First-principles data

crystal & space group & method & direct-transition absorption onset at α = 1 × 10⁴ cm⁻¹ [eV] & theoretical onset energy in excess of the band gap E$_{g}$ [eV] & direct-transition absorption onset at α = 10 × 10⁴ cm⁻¹ [eV] & direct-transition absorption coefficient α(589 nm) [per μm] & ideal PCE at 0.5 μm absorber thickness (direct transitions only) [%] \\
\hline
TlCl & Cmcm & r²SCAN+rVV10 shifted to the HSE06 gap & 3.11 & 0.09 & 3.83 & 0.00 & 3.3 \\